Computed values

formula & system & method & remark & ΔE_removal at the most favorable site found, with any ligands drawn from the surface [eV] \\
\hline
ZrN(100) + 9.5 O/nm² (adsorbed on the bare surface) & removal of one surface atom as ZrO2(g), 0.84 nm² slab cell & r²SCAN+rVV10 & not checked against measurements; a rebuilt layer, which a real surface needn't reach; an upper bound; the slab may be too thin & 10.07 \\
diamond(100)-(2×1), with one H on each dimer atom, after replacing 7.9 H per nm² by Cl & removal of one surface atom as CCl(g), 1.01 nm² cell & HSE06//r²SCAN+rVV10 & not checked against measurements; an upper bound & 9.29 \\
fluorinated anatase TiO2(101), with 5.2 terminal F and 5.2 bridging F per nm², after adsorbing 3.4 HF per nm² & removal of one surface atom as H2O(g), 1.16 nm² slab cell & RPBE//r²SCAN+rVV10 & not checked against measurements; a rebuilt layer, which a real surface needn't reach; an upper bound & 0.45 \\
rearranged amorphous SiO2 surface with free OH at an adsorbed HCl coverage of 2.8 nm⁻² & removal of one surface atom as H2O(g), 1.45 nm² slab cell & rev-vdW-DF2//r²SCAN+rVV10 & not checked against measurements; a rebuilt layer, which a real surface needn't reach; an upper bound; one patch of a glass that a learned potential made & 0.84 \\